Relaxed structures from a DFT study of P on In's site near the interface of Al2O3 on In-terminated InP(001)

They can include metastable forms and reference structures, such as a clean host or a free molecule. Learned potentials proposed many of the starting structures, and made any amorphous part.

A periodic cell (Al58H2In55O98P49), relaxed in HSE06:
262
Lattice="11.8136 0 0 0 11.8136 0 0.3338 0.4991 31.6408" pbc="T T T"
In 6.449 5.706 0.025
In 0.527 0.124 0.089
O 7.881 10.814 0.117
In 8.993 3.051 0.16
In 2.766 3.308 0.245
In 11.498 6.306 0.191
In 6.079 0.019 0.444
In 8.925 9.214 0.918
In 2.944 9.084 0.994
P 4.527 4.74 1.568
P 7.423 1.764 1.707
P 10.293 4.641 1.705
P 1.549 1.706 1.829
P 7.322 7.47 1.783
P 1.365 7.414 1.852
P 10.647 10.763 1.866
P 4.554 10.627 2.05
In 8.97 0.292 3.206
In 11.82 3.184 3.19
In 5.902 3.256 3.152
In 3.063 6.063 3.221
In 8.849 6.076 3.267
In 0.046 9.102 3.326
In 2.974 0.317 3.392
In 5.976 8.973 3.372
P 4.534 1.769 4.744
P 10.366 1.762 4.747
P 1.54 4.613 4.68
P 7.377 4.626 4.745
P 10.358 7.572 4.717
P 7.502 10.557 4.677
P 4.419 7.571 4.781
P 1.547 10.553 4.799
In 5.995 0.207 6.158
In 11.832 0.24 6.199
In 2.992 3.18 6.211
In 8.873 3.18 6.228
In 0.067 6.109 6.161
In 5.934 6.112 6.231
In 8.917 9.075 6.2
In 2.999 9.084 6.27
P 1.513 1.702 7.675
P 7.419 1.674 7.689
P 4.451 4.647 7.698
P 10.387 4.656 7.656
P 1.504 7.586 7.682
P 7.417 7.617 7.672
P 4.513 10.573 7.671
P 10.37 10.56 7.676
In 3.007 0.225 9.13
In 5.929 3.155 9.146
In 11.841 3.175 9.149
In 8.908 6.13 9.121
In 11.837 9.072 9.139
In 8.891 0.201 9.169
In 2.98 6.123 9.165
In 5.949 9.083 9.17
P 4.443 1.709 10.634
P 10.364 1.697 10.624
P 1.485 4.668 10.634
P 7.42 4.65 10.578
P 4.47 7.585 10.631
P 10.383 7.577 10.613
P 1.512 10.562 10.577
P 7.419 10.544 10.66
In 2.944 9.059 12.049
In 11.861 0.214 12.073
In 5.941 0.251 12.104
In 2.95 3.189 12.096
In 8.88 3.197 12.074
In 5.958 6.092 12.094
In 11.839 6.129 12.144
In 8.894 9.015 12.092
P 4.421 10.533 13.471
P 10.423 10.475 13.497
P 1.421 1.774 13.569
P 7.427 1.751 13.562
P 4.449 4.643 13.575
P 10.348 4.638 13.607
P 7.483 7.485 13.588
P 1.492 7.633 13.611
In 6.029 9.126 14.873
In 8.921 11.946 14.89
In 2.931 12.036 14.873
In 2.974 6.127 15.036
In 5.907 3.175 15.072
In 11.747 9.011 15.131
In 11.738 3.182 15.163
In 8.953 6.059 15.191
P 7.246 10.768 16.276
P 4.41 1.572 16.411
P 4.585 7.61 16.397
P 1.364 10.737 16.39
P 10.272 1.568 16.589
P 1.434 4.769 16.559
P 7.384 4.575 16.693
P 10.417 7.496 16.773
In 3.002 9.181 17.469
In 8.691 9.203 17.5
In 2.91 3.077 17.656
In 8.248 2.461 17.91
In 6.252 6.495 17.978
In 0.253 0.481 18.15
P 5.331 0.344 18.198
O 6.605 1.19 18.412
O 1.514 7.985 18.379
In 0.417 6.247 18.46
O 7.226 8.163 18.603
O 1.448 2.055 18.79
O 4.368 3.355 19.127
O 2.656 10.196 19.323
O 8.583 10.254 19.381
O 4.394 0.665 19.579
H 8.747 2.213 19.598
O 3.374 6.011 19.682
Al 1.318 9.031 19.761
O 0.654 4.616 19.904
Al 4.58 4.838 20.005
O 6.059 5.824 19.97
Al 7.079 9.301 19.975
O 11.426 9.366 20.027
O 11.471 11.817 20.072
O 5.504 9.984 20.195
Al 1.092 2.941 20.262
Al 10.074 10.64 20.319
Al 3.985 10.765 20.368
O 11.698 6.962 20.626
Al 4.49 2.272 20.662
O 6.383 2.285 20.954
Al 8.03 1.526 21.139
O 11.386 2.496 21.058
O 2.255 8.349 21.119
O 2.588 2.928 21.226
Al 3.077 6.831 21.152
O 9.512 0.472 21.374
Al 0.43 5.521 21.393
O 7.227 8.166 21.398
Al 6.196 6.714 21.541
Al 10.958 8.358 21.521
O 4.761 3.976 21.571
O 9.56 9.574 21.643
Al 11.354 0.796 21.782
O 8.562 3.126 21.882
O 3.11 10.678 22.001
Al 6.673 3.684 22.133
O 2.096 5.653 22.124
O 4.531 6.893 22.147
O 4.334 1.106 22.164
Al 10.289 3.295 22.233
O 7.306 12.002 22.17
O 10.941 4.925 22.444
O 1.217 0.932 22.539
Al 3.036 4.072 22.583
O 6.892 5.433 22.565
O 9.868 7.402 22.663
Al 8.464 8.555 22.699
O 0.324 9.055 22.703
Al 2.134 9.266 22.658
Al 2.853 0.393 22.911
Al 5.919 0.973 22.877
Al 8.964 11.493 23.036
O 10.85 11.468 23.219
O 10.972 2.325 23.523
O 6.432 2.602 23.526
Al 10.233 6.048 23.692
O 1.592 3.724 23.77
O 2.878 8.093 23.793
O 4.129 4.736 23.853
O 8.519 9.972 23.88
Al 0.999 2.044 23.964
Al 3.806 6.552 23.96
Al 11.757 10.216 24.008
O 7.595 7.694 24.051
O 8.81 1.096 24.177
Al 7.214 6.002 24.255
O 1.751 10.295 24.281
O 2.844 1.248 24.476
O 8.918 5.195 24.472
O 6.123 0.404 24.609
O 11.706 6.367 24.635
Al 7.3 1.731 24.788
Al 1.162 5.099 24.881
O 5.29 6.807 24.882
Al 10.267 1.634 25.142
Al 2.382 8.942 25.269
Al 8.159 8.945 25.312
O 12.068 1.398 25.427
Al 4.997 4.591 25.394
O 6.75 4.731 25.399
O 2.607 5.933 25.391
O 10.974 9.563 25.44
O 6.342 9.553 25.606
O 9.435 7.584 25.777
Al 8.484 4.125 25.921
Al 11.349 7.764 25.911
Al 3.688 1.403 26.047
O 10.18 3.312 26.019
O 4.584 2.983 26.127
Al 5.394 8.144 26.068
Al 6.067 11.224 26.093
O 7.794 2.488 26.235
O 1.231 8.302 26.411
O 3.717 8.725 26.377
O 9.717 0.465 26.519
O 1.021 4.279 26.46
O 4.559 11.825 26.746
O 8.576 9.721 26.91
Al 10.255 10.516 26.909
Al 0.748 0.964 27.017
O 4.486 5.33 27.03
Al 2.605 5.082 27.153
O 11.081 6.532 27.231
O 2.389 1.437 27.289
Al 11.407 3.587 27.265
Al 9.318 6.64 27.259
O 6.55 7.446 27.265
O 12.052 11.169 27.268
O 6.924 12.083 27.427
O 8.617 5.052 27.454
Al 8.407 1.293 27.608
Al 2.591 8.077 27.769
Al 4.799 3.646 27.891
O 11.54 1.988 28.061
O 1.922 6.416 28.125
Al 5.542 6.326 28.29
Al 7.657 8.858 28.268
O 3.06 3.786 28.367
O 10.81 9.422 28.436
Al 5.378 12.18 28.546
O 4.877 2.079 28.625
Al 12.084 6.129 28.585
O 4.146 7.542 28.564
O 6.093 9.678 28.639
O 6.139 4.628 28.658
O 8.837 7.474 28.677
O 8.53 2.685 28.756
O 11.676 4.425 28.839
Al 0.408 10.358 28.794
Al 3.058 1.925 28.933
Al 7.862 4.259 28.926
O 2.002 9.523 28.867
O 9.208 12.143 29.063
O 3.684 11.948 29.332
Al 10.673 1.214 29.435
Al 5.174 8.553 29.581
Al 10.009 8.4 29.69
O 11.483 7.111 29.834
O 8.482 9.55 29.762
O 11.794 11.7 29.922
O 6.109 7.088 29.954
Al 3.03 10.507 29.972
Al 8.035 11.211 30
O 6.439 12.034 30.033
O 1.732 2.138 30.137
Al 0.572 3.483 30.194
O 8.106 4.825 30.637
O 10.902 2.487 30.732
O 4.175 9.378 30.72
H 4.268 3.016 30.864
O 1.288 4.719 31.218
O 10.361 8.433 31.442
O 2.127 10.839 31.433

A periodic cell (Al58H2In55O98P49, charge -1, net moment 1 μB), relaxed in HSE06:
262
Lattice="11.8136 0 0 0 11.8136 0 0.3338 0.4991 31.6408" pbc="T T T"
In 6.434 5.702 0.023
In 0.504 0.127 0.084
O 7.858 10.818 0.103
In 8.981 3.055 0.157
In 2.751 3.304 0.235
In 11.484 6.313 0.186
In 6.062 0.032 0.428
In 8.907 9.222 0.903
In 2.928 9.097 0.996
P 4.513 4.737 1.56
P 7.411 1.768 1.7
P 10.283 4.645 1.699
P 1.536 1.708 1.822
P 1.354 7.419 1.845
P 7.311 7.473 1.772
P 10.629 10.765 1.858
P 4.546 10.637 2.042
In 5.893 3.261 3.15
In 8.96 0.299 3.204
In 11.815 3.191 3.187
In 3.055 6.069 3.215
In 8.84 6.085 3.261
In 11.847 9.108 3.322
In 2.966 0.325 3.388
In 5.97 8.982 3.364
P 4.528 1.774 4.739
P 10.361 1.767 4.737
P 1.535 4.619 4.673
P 7.371 4.634 4.735
P 10.351 7.577 4.711
P 7.496 10.561 4.67
P 4.414 7.578 4.769
P 1.541 10.557 4.788
In 5.993 0.214 6.157
In 11.831 0.247 6.196
In 2.99 3.189 6.212
In 8.874 3.191 6.221
In 5.93 6.12 6.227
In 11.876 6.116 6.159
In 8.913 9.083 6.2
In 2.996 9.091 6.264
P 10.388 4.661 7.649
P 1.514 1.707 7.668
P 7.423 1.685 7.673
P 4.451 4.656 7.691
P 1.505 7.592 7.669
P 7.414 7.622 7.664
P 4.512 10.578 7.661
P 10.371 10.567 7.668
In 3.014 0.234 9.13
In 5.938 3.166 9.143
In 8.908 6.136 9.122
In 11.84 9.076 9.137
In 8.897 0.218 9.165
In 11.846 3.182 9.155
In 2.978 6.132 9.166
In 5.949 9.09 9.171
P 4.458 1.717 10.618
P 10.369 1.707 10.623
P 1.491 4.675 10.631
P 7.425 4.658 10.574
P 4.471 7.591 10.624
P 10.389 7.579 10.601
P 1.519 10.566 10.562
P 7.423 10.562 10.637
In 11.877 0.22 12.072
In 5.96 0.268 12.105
In 2.976 3.202 12.094
In 8.888 3.211 12.09
In 5.96 6.1 12.101
In 8.893 9.027 12.072
In 2.948 9.069 12.052
In 11.833 6.126 12.153
P 1.448 1.779 13.543
P 4.432 10.55 13.455
P 10.438 10.468 13.473
P 7.443 1.754 13.565
P 4.476 4.635 13.585
P 10.342 4.655 13.626
P 7.484 7.515 13.561
P 1.496 7.633 13.598
In 2.949 0.235 14.876
In 6.023 9.134 14.874
In 8.976 11.962 14.89
In 3.001 6.146 15.029
In 5.968 3.197 15.13
In 11.76 9.017 15.13
In 11.747 3.159 15.155
In 8.901 6.075 15.214
P 7.26 10.792 16.249
P 4.436 1.563 16.425
P 4.576 7.637 16.403
P 1.38 10.741 16.378
P 1.45 4.766 16.524
P 10.33 1.554 16.588
P 7.424 4.582 16.744
P 10.407 7.519 16.767
In 2.996 9.199 17.478
In 8.671 9.223 17.518
In 2.908 3.066 17.633
In 8.043 2.162 17.758
In 6.29 6.52 17.937
In 0.269 0.471 18.14
P 5.144 12.04 18.256
In 0.403 6.228 18.404
O 1.5 7.961 18.375
O 6.479 0.89 18.601
O 7.189 8.214 18.62
O 1.444 2.065 18.78
O 4.36 3.333 19.125
O 2.585 10.166 19.348
O 8.559 10.277 19.402
H 8.617 1.975 19.511
O 4.215 0.633 19.612
O 3.352 5.99 19.679
Al 1.268 8.984 19.764
O 0.628 4.623 19.885
Al 4.58 4.833 19.977
O 6.041 5.843 19.954
Al 7.038 9.34 19.99
O 11.383 9.357 20.029
O 11.476 11.807 20.072
Al 1.071 2.949 20.241
O 5.451 10.007 20.222
Al 10.057 10.649 20.325
Al 3.902 10.736 20.396
O 11.687 6.978 20.638
Al 4.415 2.261 20.666
O 6.315 2.219 21.012
O 11.378 2.49 21.05
Al 8.014 1.488 21.056
Al 3.059 6.82 21.14
O 2.228 8.334 21.13
O 2.563 2.934 21.218
O 9.52 0.461 21.384
Al 0.408 5.524 21.375
O 7.192 8.186 21.407
Al 6.173 6.719 21.522
Al 10.924 8.358 21.524
O 4.743 3.984 21.556
O 9.539 9.586 21.662
Al 11.347 0.787 21.767
O 8.53 3.113 21.817
O 3.067 10.666 22.034
Al 6.662 3.678 22.11
O 2.073 5.649 22.12
O 4.508 6.899 22.146
O 7.308 11.985 22.15
O 4.289 1.116 22.187
Al 10.256 3.284 22.199
O 10.912 4.917 22.418
O 1.197 0.934 22.543
O 6.877 5.435 22.549
Al 3.02 4.077 22.57
O 9.83 7.398 22.663
Al 8.433 8.563 22.702
O 0.29 9.051 22.713
Al 2.096 9.251 22.665
Al 5.923 1.021 22.796
Al 2.829 0.389 22.931
Al 8.947 11.491 23.026
O 10.836 11.48 23.244
O 10.942 2.345 23.518
O 6.427 2.631 23.526
Al 10.216 6.033 23.668
O 1.574 3.726 23.765
O 4.106 4.743 23.845
O 2.845 8.087 23.804
Al 3.783 6.555 23.942
O 8.496 9.973 23.892
Al 0.968 2.052 23.955
Al 11.729 10.213 24.016
O 7.563 7.693 24.057
O 8.787 1.096 24.171
Al 7.213 5.992 24.234
O 1.717 10.287 24.3
O 2.802 1.251 24.489
O 8.903 5.184 24.46
O 6.095 0.416 24.568
O 11.679 6.358 24.629
Al 7.273 1.73 24.769
Al 1.141 5.094 24.875
O 5.247 6.802 24.893
Al 10.242 1.633 25.124
Al 2.352 8.937 25.278
Al 8.132 8.943 25.314
O 12.04 1.412 25.425
Al 4.974 4.624 25.388
O 6.731 4.749 25.401
O 2.584 5.922 25.397
O 10.947 9.553 25.447
O 6.312 9.557 25.607
O 9.405 7.579 25.783
Al 8.457 4.12 25.914
Al 11.32 7.755 25.907
Al 3.665 1.419 26.039
O 10.149 3.307 26.021
O 4.555 3.005 26.12
Al 5.366 8.145 26.065
Al 6.039 11.241 26.051
O 7.761 2.486 26.224
O 1.202 8.29 26.419
O 3.689 8.726 26.387
O 9.696 0.462 26.511
O 0.994 4.277 26.459
O 4.538 11.838 26.728
O 8.551 9.717 26.914
Al 10.229 10.513 26.904
Al 0.726 0.965 27.007
O 4.462 5.34 27.04
Al 2.58 5.08 27.147
O 11.054 6.523 27.228
O 2.367 1.439 27.287
Al 11.38 3.581 27.258
Al 9.291 6.634 27.259
O 6.519 7.454 27.272
O 12.03 11.17 27.263
O 6.9 12.077 27.405
O 8.592 5.047 27.451
Al 8.382 1.29 27.589
Al 2.565 8.072 27.774
Al 4.776 3.65 27.883
O 11.52 1.985 28.059
O 1.899 6.409 28.13
Al 5.515 6.328 28.294
Al 7.633 8.854 28.268
O 3.037 3.786 28.366
O 10.79 9.42 28.434
Al 5.359 12.178 28.524
O 4.856 2.079 28.611
Al 12.06 6.121 28.579
O 4.119 7.544 28.577
O 8.506 2.678 28.747
O 6.116 4.627 28.66
O 8.814 7.468 28.68
O 6.078 9.681 28.66
O 11.65 4.419 28.835
Al 0.386 10.359 28.789
Al 3.039 1.923 28.924
Al 7.839 4.252 28.92
O 1.977 9.522 28.871
O 9.185 12.136 29.05
O 3.667 11.944 29.319
Al 10.647 1.21 29.426
Al 5.153 8.553 29.589
Al 9.99 8.398 29.685
O 11.458 7.103 29.829
O 8.465 9.546 29.763
O 11.769 11.699 29.919
O 6.086 7.085 29.958
Al 3.01 10.508 29.969
Al 8.009 11.207 29.985
O 6.42 12.045 30.018
O 1.716 2.133 30.134
Al 0.554 3.477 30.184
O 8.09 4.82 30.631
O 10.884 2.482 30.727
O 4.153 9.381 30.723
H 4.257 3.008 30.86
O 1.273 4.713 31.208
O 10.353 8.441 31.436
O 2.112 10.849 31.431
